DFT results

Compound, Symmetry, System, Functional, Remark, Result
Co₇Mo₆, No. 166, -, PBEsol+DMFT, -, max. long-lived d moment (PM state) 0.540 μ_B; max. instantaneous d moment 1.800 μ_B; quasiparticle mass renormalization 1.437
Cd₃Au₈, No. 12, cell parameters taken from Au₈Ag₃, HSE06 hybrid DFT, -, calculated E_g 0.0 eV
Bi₃Sc₄Se, No. 221, "Immm configuration, 50% heteroatomic pairs", r2SCAN meta-GGA, -, V/N 26 Å3/atom
NbHf₃C₂Si₂, No. 156, -, EV93, -, reflectance R at λ = 589 nm 49.05 %; n at 589 nm 3.433; k at 589 nm 2.702; n at 193 nm 2.031; k at 193 nm 2.249
AuFe₄Ti₅, No. 123, -, HSE06 hybrid DFT, doubtful: it includes the strain energy of another functional's geometry, formation energy per atom 0.0 eV atom⁻¹
NbW₅Ta₆, No. 71, "(001) biaxial strain, ε = -1%", N12, -, density of states within about 0.4 eV of the Fermi energy 0.878 states/eV per atom
Ag3Ga2InSeS5, P1, -, DFT (PBEsol), -, V/N 22 Å3/atom
LaCdIn5, P4/mmm, -, HSE06 hybrid DFT, -, Poisson's ratio from the Hill-averaged bulk and shear moduli 0.318; polycrystalline longitudinal elastic wave velocity v_l 3.206 km s⁻¹; transverse wave speed c_T in a polycrystalline solid 1.657 km s⁻¹; Debye characteristic temperature from elastic data 183.4 K
NbBiFe₂O₆, No. 146, -, r2SCAN+rVV10, doubtful, hole effective mass m_h* harmonically averaged over directions 3.442 mₑ
C₆H₈As₂, No. 14, under 4 GPa, rVV10, -, calculated E_g 0.8 eV
CdCaPH, No. 186, -, DFT (PBEsol), -, V/N 18 Å3/atom
TiTa2Ge2, P4/mbm, -, r2SCAN meta-GGA, -, formation energy per atom -0.5 eV atom⁻¹
Ru2SiGe, P21, -, PET-OMat-S (machine-learned potential), -, wavenumber of the lowest-lying optical phonon at the Brillouin zone centre (negative if imaginary) 122.3 cm⁻¹
Fe3Pt4In, Pmmm, on the lattice of Fe3Pt4Al, PBEsol+DMFT, -, calculated E_g 0.0 eV
NiPdBa₂Sb₂, No. 187, "(0001) biaxial strain, ε_∥ = +2.4%, ε_⊥ = 0", v2-sregTM, -, density of states within about 0.2 eV of the Fermi energy 0.776 states/eV per atom; DOS spin polarization near E_F -33.32 %; largest local spin magnetic moment μ_spin 0.344 μ_B
SrPtH4, Immm, -, DFT-LDA, -, electron effective mass 0.25 mₑ
Hf₁₂Te₃S, No. 1, -, r2SCAN meta-GGA, -, density of states within about 0.4 eV of the Fermi energy 0.610 states/eV per atom
GeAsS₃, No. 12, -, evGW0@r2SCAN, -, calculated smallest direct gap 2.629 eV; median ħω of optical transitions 5.178 eV
C₁₆H₁₁N₃, No. 2, under 2 GPa, r2SCAN+D3(BJ), doubtful, electron effective mass 4.46 mₑ
Zr₂HfCu₂S₈, No. 12, -, DFT-LDA, doubtful: it includes the strain energy of another functional's geometry, formation energy per atom -1.2 eV atom⁻¹
AgTlMnTe2, F222, -, SevenNet-l3i5 (machine-learned potential), -, formation energy per atom -0.2 eV atom⁻¹
ZrSc₄N₅, No. 87, "(100) biaxial strain, ε = +1%", r2SCAN+SOC, -, calculated E_g 0.0 eV
magnesium molybdate, No. 125, -, r2SCAN meta-GGA, -, crystal density 4.785 g/cm³; average nearest-neighbor distance 1.873 angstrom; lattice parameter a 5.172 angstrom; unit-cell parameter c 4.781 angstrom; Mg-site bond length averaged over the 8 nearest neighbours 2.246 angstrom
TaHf₄C₅, No. 87, -, AM05, doubtful: it includes the strain energy of another functional's geometry, formation energy per atom -1.0 eV atom⁻¹